At the PBEsol level, a Mg_Mn center in tau-AlMn (1 in 16) shows a density of states N(E) averaged over approximately E_F ± 0.4 eV of 0.600 states/eV per atom, a degree of spin polarisation around E_F of -37.72 %, a total spin magnetic moment of the cell of 33.38 μ_B and a highest spin moment of any atom of 2.478 μ_B. At the r2SCAN level, a neutral Sc vacancy in ScCuB (Cmcm) (30-atom cell) shows a density of states N(E) averaged over approximately E_F ± 0.4 eV of 0.389 states/eV per atom. According to vdW-DF2, CaRuBi2O8 (P2/m) has a density of states N(E) averaged over approximately E_F ± 0.4 eV of 0.462 states/eV per atom. According to r²SCAN+rVV10+SOC, Ir8Cr (I4/mmm, tetragonal) has a density of states N(E) averaged over approximately E_F ± 0.4 eV of 0.819 states/eV per atom.